First-principles data

Formula & Case & Functional & Remark & Result \\
\hline
transition state of the gas-phase reaction CoCp(CO)2 + SiF(OSiH3)3 → CoF(CO)2 + Si(OSiH3)3(cyclo[CHCHCHCHCH]) & triplet path, step 2 of 2; second reactant: a molecular model of a fluoride; surface modeled: silica & ωB97X-D3(BJ) & another of the model's groups binds in the highest saddle, which may lie too low & magnitude of ν_imag 79 cm^-1; net Hirshfeld charge on the first reactant moiety 0.33 e; total spin population on the atoms of the first reactant 1.91 \\
RuOF4 + CH3OH → RuO(CH3O)F3 + HF TS (protolysis, gas phase) & on the singlet potential energy surface & ωB97X-D3(BJ) & - & magnitude of ν_imag 778 cm^-1; net Hirshfeld charge on the first reactant moiety -0.12 e \\
TiF2I2 + HF → TiF3I + HI TS (protolysis, gas phase) & on the singlet potential energy surface & ωB97X-D3(BJ) & - & magnitude of ν_imag 768 cm^-1; net Hirshfeld charge on the first reactant moiety 0.05 e \\
transition state of the gas-phase ligand exchange Ta(N(CH3)2)5 + SiH2Cl2 → Ta(N(CH3)2)4Cl + SiH2ClN(CH3)2 & singlet channel, step 2 out of 2 & ωB97X-D3(BJ) & - & magnitude of ν_imag 83 cm^-1; net Hirshfeld charge on the first reactant moiety 0.18 e \\
transition state for the gas-phase addition reaction CrO2Cl2 + BCl3 → CrO(BCl2O)Cl3 & singlet channel, step 1 out of 2 & ωB97X-D3(BJ) & - & magnitude of ν_imag 34 cm^-1; net Hirshfeld charge on the first reactant moiety 0.10 e \\
first activated complex formed as H3PO4 splits the indium–oxygen bond of In(OH)2(H2O)-OIn(OH)2(H2O) (a cluster mimicking In2O3) in aqueous solution & 3 further explicit waters, etchant at 1 mol/L, a path on which the metal first binds the new group; at this point: In-O forms & B3LYP-D4/C-PCM & - & magnitude of the imaginary frequency ν‡ 70 cm^-1 \\
SiH2Cl2 + CH3C(O)OH → SiH2ClOC(CH3)(O) + HCl TS (protolysis, gas phase) & on the singlet potential energy surface & ωB97X-D3(BJ) & - & magnitude of ν_imag 135 cm^-1; net Hirshfeld charge on the first reactant moiety -0.27 e \\
first activated complex formed as HBr splits the gallium–nitrogen bond of Ga(OH)2(H2O)-NHGa(OH)2(H2O) (a cluster mimicking GaN) in aqueous solution & 3 further explicit waters, etchant at 1 mol/L, its parts already together, a path on which the metal first binds the new group; at this point: Ga-Br forms & B3LYP-D4/C-PCM & - & magnitude of the imaginary frequency ν‡ 35 cm^-1 \\
TS(CuI + Si2Cl6 → Cu(SiCl3) + SiCl3I, gas-phase silylation) & on the singlet potential energy surface & ωB97X-D3(BJ) & - & magnitude of ν_imag 76 cm^-1; Cu–Si distance for the extra bond between the two reactants 2.29 Å; MBO of the extra Cu–Si bond between the two reactants 0.64; net Hirshfeld charge on the first reactant moiety 0.18 e \\
transition state of the gas-phase abstraction Si(CH3)3(N(CH3)2) + O → Si(CH3)3(N(CH2)(CH3)) + OH & triplet channel & ωB97X-D3(BJ) & - & magnitude of ν_imag 88 cm^-1; net Hirshfeld charge on the first reactant moiety 0.05 e; total spin population on the atoms of the first reactant 0.18 \\
transition state of the gas-phase ligand exchange Nb(N(CH3)2)5 + Al(CH3)3 → Nb(N(CH3)2)4(CH3) + Al(N(CH3)2)(CH3)2 & on the singlet potential energy surface & ωB97X-D3(BJ) & - & magnitude of ν_imag 148 cm^-1; Nb–Al distance for the extra bond between the two reactants 2.92 Å; MBO of the extra Nb–Al bond between the two reactants 0.14; N–Al distance for the extra bond between the two reactants 2.35 Å; MBO of the extra N–Al bond between the two reactants 0.30; net Hirshfeld charge on the first reactant moiety 0.25 e \\
transition state for the gas-phase ligand-exchange reaction VOCl3 + SiH2Cl2 → VH(O)Cl2 + SiHCl3 & on the singlet potential energy surface & ωB97X-D3(BJ) & - & magnitude of ν_imag 104 cm^-1; V–Si distance for the extra bond between the two reactants 2.88 Å; MBO of the extra V–Si bond between the two reactants 0.27; net Hirshfeld charge on the first reactant moiety -0.04 e \\
MoO2Cl2 + HBr → MoO2BrCl + HCl TS (protolysis, gas phase) & on the singlet potential energy surface & ωB97X-D3(BJ) & - & magnitude of ν_imag 488 cm^-1; net Hirshfeld charge on the first reactant moiety -0.05 e \\
the transition state of the gas-phase protolysis Pt(CH3)3Cp + CH3C(O)OH → Pt(CH3C(O)O)(CH3)2Cp + CH4 & singlet path & ωB97X-D3(BJ) & - & magnitude of ν_imag 1352 cm^-1; net Hirshfeld charge on the first reactant moiety 0.13 e \\
transition state for the gas-phase ligand-exchange reaction WH(O)Cl3 + AlH3 → WH2(O)Cl2 + AlH2Cl & on the singlet potential energy surface & ωB97X-V & - & magnitude of ν_imag 91 cm^-1; net Hirshfeld charge on the first reactant moiety 0.10 e \\
transition state of the gas-phase oxidative addition Cu(hfac) + CH3OH → CuH(CH3O)(hfac) & singlet path; hfac: hexafluoroacetylacetonate & ωB97X-D3(BJ) & - & magnitude of ν_imag 38 cm^-1; net Hirshfeld charge on the first reactant moiety 0.22 e \\
the transition state of the gas-phase protolysis Ti(CH3)(NH2)Cp2 + NH3 → Ti(NH2)2Cp2 + CH4 & singlet path & ωB97X-D3(BJ) & - & magnitude of ν_imag 349 cm^-1; net Hirshfeld charge on the first reactant moiety -0.09 e \\
transition state of the gas-phase protolysis MnCp2 + CH3SH → Mn(CH3S)Cp + CpH & sextet path & ωB97X-D3(BJ) & - & magnitude of ν_imag 1177 cm^-1; net Hirshfeld charge on the first reactant moiety 0.02 e; total spin population on the atoms of the first reactant 4.89 \\
transition state of the gas-phase protolysis Co(EtCp)2 + HCOOH → Co(EtCp)(HCOO) + EtCpH & doublet path; EtCpH: 1-ethylcyclopentadiene & ωB97X-D3(BJ) & - & magnitude of ν_imag 1511 cm^-1; net Hirshfeld charge on the first reactant moiety 0.05 e; total spin population on the atoms of the first reactant 0.98 \\
TS for gas-phase activation of N2H4 by Ru(CH2CHCH2)2 via oxidative addition to form Ru(CH2CHCH2)2(NH2)2 & singlet channel, step 2 out of 2 & ωB97X-D3(BJ) & spin-contaminated & magnitude of ν_imag 1059 cm^-1; net Hirshfeld charge on the first reactant moiety -0.07 e; absolute net spin density on the first-reactant fragment 0.39 \\
the third transition state in the aqueous cleavage of the In-As bond of In(OH)2(H2O)-AsH2 (a cluster model of InAs) by HF & 3 further explicit waters, etchant at 1 mol/L, a path on which the metal first binds the new group; at this point: In-As breaks & B3LYP-D4/C-PCM & - & magnitude of the imaginary frequency ν‡ 40 cm^-1 \\
first transition state in the aqueous cleavage of the Hf-O bond of Hf(OH)3-OTi(OH)3 (a cluster model of doped or mixed HfO2) by H3PO4 & 3 further explicit waters, etchant at 1 mol/L, a path on which the metal first binds the new group; at this point: Hf-O forms & B3LYP-D4/C-PCM & - & magnitude of the imaginary frequency ν‡ 81 cm^-1; r(Hf–O, forming) 2.878 Å \\
the transition state of the gas-phase oxidative addition Mo(EtCp)2 + HCl → MoH(EtCp)2Cl & triplet path & ωB97X-D3(BJ) & - & magnitude of ν_imag 607 cm^-1; net Hirshfeld charge on the first reactant moiety 0.40 e; total spin population on the atoms of the first reactant 1.85 \\
the transition state of the gas-phase ligand exchange Si(CH2CH3)2(CH3)2 + Zn(C2H5)2 → Si(CH2CH3)3(CH3) + Zn(C2H5)(CH3) & singlet path & ωB97X-D3(BJ) & - & magnitude of ν_imag 255 cm^-1; Si–Zn distance for the extra bond between the two reactants 2.48 Å; MBO of the extra Si–Zn bond between the two reactants 0.29; net Hirshfeld charge on the first reactant moiety -0.05 e \\
transition state of the gas-phase ligand exchange Ni(dmap)2 + Si2H6 → NiH(dmap) + CH3N(CH3)CH2CH(CH3)OSiH2SiH3 & triplet path, step 2 of 2; dmap: 1-dimethylamino-2-propoxide & ωB97X-D3(BJ) & - & magnitude of ν_imag 35 cm^-1; Ni–Si distance for the extra bond between the two reactants 2.74 Å; MBO of the extra Ni–Si bond between the two reactants 0.23; net Hirshfeld charge on the first reactant moiety 0.25 e; total spin population on the atoms of the first reactant 1.92 \\
saddle point for gas-phase formation of SiBr3SiBrF2 from SiBr4 and SiF2 by insertion & on the singlet potential energy surface & ωB97X-D3(BJ) & - & magnitude of ν_imag 136 cm^-1; net Hirshfeld charge on the first reactant moiety -0.01 e \\
saddle point for gas-phase formation of GeH3SiH2Cl from GeH4 and SiHCl by insertion & on the singlet potential energy surface & ωB97X-D3(BJ) & - & magnitude of ν_imag 502 cm^-1; net Hirshfeld charge on the first reactant moiety 0.13 e \\
SiH2F2 + H2 → SiH3F + HF TS (protolysis, gas phase) & on the singlet potential energy surface & ωB97X-D3(BJ) & - & magnitude of ν_imag 1035 cm^-1; Si–H distance for the extra bond between the two reactants 1.77 Å; MBO of the extra Si–H bond between the two reactants 0.21; net Hirshfeld charge on the first reactant moiety -0.11 e \\
transition state of the gas-phase oxidative addition Rh(EtCp)(CO) + CH3CH2I → Rh(C2H5)(EtCp)I(CO) & on the singlet potential energy surface & ωB97X-D3(BJ) & - & magnitude of ν_imag 410 cm^-1; net Hirshfeld charge on the first reactant moiety -0.04 e \\
transition state of the gas-phase reaction Hf(CH3O)(MeCp)2(CH3) + HOSiH2OSiH2OH → Hf(OSiH2OSiH2OH)(CH3O)(MeCp)(CH3) + MeCpH & singlet path, step 1 of 2; path: direct proton transfer from the second OH; second reactant: a molecular model of a pair of neighbouring silanols; surface modeled: silica; MeCpH: 1-methylcyclopentadiene & ωB97X-D3(BJ) & - & magnitude of ν_imag 1205 cm^-1; Hf–O distance for the extra bond between the two reactants 2.21 Å; MBO of the extra Hf–O bond between the two reactants 0.49; C–H distance for the extra bond between the two reactants 1.92 Å; MBO of the extra C–H bond between the two reactants 0.13; net Hirshfeld charge on the first reactant moiety -0.02 e \\
transition state of the gas-phase abstraction Ru(C6H6)(chd) + Br → Ru(cyclo[CH2CHCHCHCHCH])(C6H6) + HBr & doublet path; chd: 1,3-cyclohexadiene & ωB97X-D3(BJ) & - & magnitude of ν_imag 109 cm^-1; net Hirshfeld charge on the first reactant moiety 0.25 e; total spin population on the atoms of the first reactant 0.79 \\